The (100) face of Ba₂CaB₂S₆ (C2/m) (9.9 Å film) was studied in HSE06, where its E_vac − E_CBM equals 1.73 eV.
Within LDA, a two-dimensional crystal of ZrMoSe₄ (Cm) (2 layers) (remark: doubtful) is found to have an E_vac − E_CBM of 5.74 eV.
The (010) surface of SrBiO2Cl (P21/m) (4.2 Å film) was studied in PBEsol, where its E_vac − E_CBM equals 2.64 eV.
Within HISS, a sheet of CdMn2Br6 is found to have an E_vac − E_CBM of 3.08 eV.
The (010) face of CaCoTeO₅ (C2/c) (9.2 Å film) was studied in HSE06, where its E_vac − E_CBM equals 3.37 eV.
The (100) surface of SrSbO2Cl (Cmcm) (5.6 Å film) was studied in vdW-DF2, where its E_vac − E_CBM equals 4.63 eV.
The (001) face of Ra₂PdO₃ (Immm) (13.5 Å film) was studied in HSE06 (remark: doubtful: this k-mesh is coarse for a metal), where its E_vac − E_CBM equals 1.35 eV.
The (112̄0) face of RbLaS₂ (R3̄m) (6.4 Å film) was studied in SCAN+rVV10, where its E_vac − E_CBM equals 1.93 eV.
The (001) face of rock-salt silver monofluoride (9.8 Å film) was studied in rev-vdW-DF2, where its E_vac − E_CBM equals 6.36 eV.
Within HISS, the (010) surface of RbKSe5 (Cm) (21.0 Å film) (remark: doubtful: the cells may differ in a second way, such as a distortion that only some of them made, so their differences needn't come from the stated change) is found to have an E_vac − E_CBM of 2.97 eV.
The (010) face of potassium hexafluoroarsenate(V) (C2/m) (11.5 Å film) was studied in r2SCAN+D4, where its E_vac − E_CBM equals 3.26 eV.
Within r2SCAN, the (001) face of barium sulphate (Pnma) (10.7 Å film) is found to have an E_vac − E_CBM of 0.81 eV.
Within LDA, a two-dimensional crystal of InGaSTe (R3m) (1 layer) (remark: doubtful) is found to have an E_vac − E_CBM of 4.80 eV.
Within r2SCAN, the (010) face of In₂TeMoO₈ (Cmmm) (10.4 Å film) is found to have an E_vac − E_CBM of 5.35 eV.
The (11-20) surface of GaAl2As3 (P3m1) (4.0 Å film) was studied in HSE06@PBE, where its E_vac − E_CBM equals 3.38 eV.
Within r2SCAN, the (001) surface of RbNaZnS2 (C2/c) (10.6 Å film) is found to have an E_vac − E_CBM of 1.90 eV.
The (001) face of Ge₄Si (I4₁/amd) (14.0 Å film, hydrogen-capped) was studied in HSE06, where its E_vac − E_CBM equals 3.44 eV.
Within HSE06, the (001) face of gallium(III) phosphide (P4₂/mnm) (7.7 Å film) is found to have an E_vac − E_CBM of 3.75 eV. As measured, GaP (cubic, F-43m) has an electron affinity of 4 eV.
The (100) face of Tl₅Br₄I (C2/m) (13.5 Å film) was studied in HSE06, where its E_vac − E_CBM equals 2.69 eV.
Within PBEsol, the (110) face of Cd₂ZnSSe₂ (Cmc2₁) (18.6 Å film) is found to have an E_vac − E_CBM of 4.73 eV.
The (100) face of Cs₂TlCl₅ (I4mm) (7.7 Å film) was studied in HISS+SOC, where its E_vac − E_CBM equals 4.12 eV.
Within HISS, the (112̄0) face of TlMnSbI₆ (P312) (11.3 Å film) is found to have an E_vac − E_CBM of 3.87 eV.
Within LDA, the (100) face of InPS₂Se₂ (C2) (5.9 Å film) is found to have an E_vac − E_CBM of 4.63 eV.
A two-dimensional crystal of ZrSnS₄ (Pmn2₁) (1 layer) was studied in rev-vdW-DF2, where its E_vac − E_CBM equals 6.47 eV.